Simulation summary

Task: estimate the DFT-r2SCAN result for SrCaZn<sub>2</sub>Sn<sub>2</sub> (space group P-3m1, trigonal).
Answer: field gradient Vzz (Sr) -0.02 ×10²¹ V/m², field gradient Vzz (Ca) 0.12 ×10²¹ V/m², field gradient's asymmetry (Ca) 0.00, quadrupole coupling size (Ca) 0.121 MHz, highest NQR line (Ca) 0.026 MHz and field gradient Vzz (Zn) 9.78 ×10²¹ V/m²